DFT results

- anatase HfO$_2$ (110), d$_{slab}$ = 7.1 Å: r2SCAN+rVV10 electron affinity 2.40 eV; vs observed: HfO2 (phase not stated): electron affinity = 2.7 eV
- ZrS2 [P21/c], (010) surface, 6.3 Å film: PBE0@PBE electron affinity 2.70 eV